DFT results

Sb4SiSe4S4 in Imm2 by TPSSh -> calculated band gap 1.20 eV
orthorhombic B3 Nb2 in Cmcm by HSE12s -> calculated band gap 0.00 eV
cubic Ca3 Cu4 Ga4 in I-43m, (100)-oriented surface, 11.2 Å slab by HISS -> calculated band gap 0.00 eV
K2NaNbO4 in I-4 by hybrid DFT (HSE06) -> calculated band gap 5.48 eV